Simulation summary

| crystal | space group | case | method | remark | result |
|---|---|---|---|---|---|
| cubic diamond (C) | - | substitutional molybdenum impurity, charge +1, spin 1/2, about C2v symmetry, nucleus: Mo with 12 C at 1.85 to 2.57 Å, part of the defect and with the most spin | HSE06 | not checked against measurements | quadrupole coupling eQVzz/h of ⁹⁵Mo -5.34 MHz; field-gradient asymmetry η 0.69 |
| AlClI3 on Al-terminated D0₂₃-ZrAl3(110) | - | - | optB88-vdW//rev-vdW-DF2 | the same calculation in rev-vdW-DF2 missed its lab check; some starts fell apart, so it may be short-lived | formation energy (against Al(s), HCl(g), HI(g) and H2(g)) -6.39 eV |
| dissociation of adsorbed Al(CH3CH(CH2)CH3)2(CH2CHCH2) into adsorbed Al(CH3CH(CH2)CH3)(CH2CHCH2) and adsorbed CH3CH(CH2)CH3 on Al-terminated NiAl(100) | - | - | harmonic transition-state theory on optB88-vdW//rev-vdW-DF2 | the same calculation in rev-vdW-DF2 missed its lab check on barriers | log10 of the forward rate constant in s⁻¹ (200 °C) 7.2; log10 of the forward rate constant in s⁻¹ (300 °C) 8.1; log10 of the forward rate constant in s⁻¹ (400 °C) 8.7; log10 of the backward rate constant in s⁻¹ (300 °C, per site at unit coverages) 3.1; log10 of the reaction probability per collision from the gas (300 °C) 0.0 |
| amorphous In-Zn oxide (In:Zn = 1:3) | - | defect-free, quenched sample 5 | HSE06 ΔSCF on r2SCAN geometries | such values missed their lab check; a learned potential made the glass | change in the mean binding-energy difference O 1s less In 3d (relative to crystalline In2O3) -0.01 eV; change in the mean binding-energy difference O 1s less Zn 2p (relative to crystalline ZnO) -0.41 eV |
| clean Pd(111) | - | ordered monolayer of the amine C12H27N (R-NH2 → RNH2*, R = dodecyl) | r2SCAN+rVV10 on rev-vdW-DF2 geometries | this kind of calculation missed its lab check; r2SCAN+rVV10's magnetism here may be an artefact | packing density with the lowest energy per molecule (out of 3.81, 4.36 and 5.09) 3.81 molecules/nm² |
| CdSe | P63mc | hexagonal wurtzite, tensile loading parallel to [0001], cell otherwise free to deform | r2SCAN | - | transverse strain (along [2-1-10], at 1% tensile strain) -0.3 %; transverse strain (along [2-1-10], at 2.5% tensile strain) -0.8 %; transverse strain (along [2-1-10], at 5% tensile strain) -1.5 %; transverse strain (along [2-1-10], at 7.5% tensile strain) -2.2 %; transverse strain (along [2-1-10], at 10% tensile strain) -2.7 %; transverse strain (along [2-1-10], at 12.5% tensile strain) -3.2 % |
| amorphous InGaZnO_x (In/Ga/Zn molar ratio 1/3/2) | - | O atom (bonded to 1 In and 2 Zn; 3.06 Å from the defect) at an O vacancy holding one H (charge +1; as H on metal; the missing O was bonded to 2 In, 1 Ga and 1 Zn; nearest metals In at 2.0 Å, Zn at 2.1 Å, In at 2.4 Å, Ga at 3.0 Å and Ga at 3.3 Å) | r2SCAN | not checked against measurements; a learned potential made the glass; without the cell's charged background, about 0.2 eV higher per unit of positive charge; with the core hole its sign may differ | initial-state O 1s binding-energy shift (relative to its element's mean in the defect-free film) -0.65 eV; initial-state O 1s binding-energy shift (relative to the same atom without the defect) 0.33 eV |
| gas-phase dissociative ionization e⁻ + SbH2(NEt2) → SbH2⁺ + NEt2 + 2 e⁻ | - | - | r2SCAN-D4//ωB97X-D3(BJ) | not checked against measurements | thermochemical threshold energy at 0 K 10.61 eV |
| MgO | - | sodium substitutional on magnesium, net spin moment: 1 μB for charge 0, 0 μB for charge -1 | HISS | this method missed its lab check | transition level above valence band (0/-1) 0.74 eV; transition level below conduction band (0/-1) 7.07 eV |
| bare m-HfO2(001) surface | - | surface Hf atom (bonded to 5 O, and to N of the adsorbate; 0.9 Å below the adsorbate-free surface's top heavy atom) beside intact adsorbed N2, θ = 0.95 nm⁻² | r2SCAN ΔSCF on r2SCAN+rVV10 geometries | its lab check passed, but had no case like this; the surface is metastable, as it has a lower form; its calibration, in a metal, may not carry over; less sure for a transition metal in a compound | core-level Hf 4f7/2 binding energy (from the vacuum level of the adsorbate-free surface, calibrated to one measured line) 22.23 eV |
| reaction Ir(MeCp)(cod)* → Ir(cyclo[CCH2CH2CHCHCH2CH2CH])(MeCp)* + H* on Ir(211) precovered with 7.7 CO per nm² | - | 1.82 nm² cell, cod: 1,5-cyclooctadiene | rev-vdW-DF2 | this method missed its lab check on clean surfaces' barriers; it binds differently on the clean surface | energy of the transition state less that on the clean surface, both relative to the gas 3.76 eV |
| monoclinic HfO2(001)/amorphous SiO2 stack | - | Hf atom (bonded to 6 O at 2.02 to 2.24 Å; 2.1 Å from the defect's centre; 4.0 Å into the monoclinic HfO2 from the interface) at an O vacancy (charge -1; spin moment 1 μB; 2.5 Å into the monoclinic HfO2 from the interface) in a stack | PBEsol ΔSCF on HSE06 geometries | atoms' shifts narrowly missed their lab check; one small model of the interface; includes a move of the unpaired electrons, which photoemission may not show; the frozen core made Hf's shifts 21% too large in test molecules | final-state (screening) part of the Hf 4f shift (relative to the mean line inside the monoclinic HfO2 without the defect) -0.61 eV |